crystal & symmetry & system & method & result \\
\hline
Mg9Sb2Te6 & P-3m1 & - & HSE06 & calculated band gap 0.88 eV \\
NaMg2GaTe4 & Pmn21 & - & HSE06 & calculated least direct gap 2.85 eV; calculated band gap with spin-orbit coupling 2.52 eV \\
Cu$_3$Cd$_2$In$_3$Si$_4$S$_{16}$ & P$\bar{4}$, No. 81 & - & r²SCAN & magnetic moment 0.00 μB/atom \\
Ga$_2$Al$_2$Ge$_4$TeSe$_3$ & R3m, No. 160 & start: r²SCAN & GW (G0W0@r2SCAN) & calculated band gap 1.38 eV \\
NpB$_6$O$_{12}$ & C2/c, No. 15 & - & r2SCAN+rVV10 & density 3.89 g/cm³; energy above competing phases 33 meV/atom; cohesive energy 6.68 eV/atom \\
Ag$_{12}$Ir$_{11}$AsS$_{24}$ & P$\bar{3}$m1, No. 164 & - & r2SCANh & formation energy -0.42 eV/atom \\
SrRuH8 & I41/acd & - & HSE06 & calculated band gap 4.51 eV \\
MgGa$_2$Te$_4$ & I$\bar{4}$, No. 82 & (211) facet & r²SCAN & surface energy 0.40 J/m2 \\